Calculated properties

O2 interstitial in amorphous InGaZnO4 with a low mass density of 5.53 g cm⁻³, void-adjacent site whose q = 0 configuration is triplet O2 with neither O metal-bound / DD-PBE0 (remark: a learned potential made the glass; not checked against measurements, and a related check on crystals missed; one site in one model; includes a lasting rearrangement of the glass) / transition level ε(0/-2) measured down from the CBM: 0.91 eV / transition level ε(-1/-2) measured down from the CBM: 0.82 eV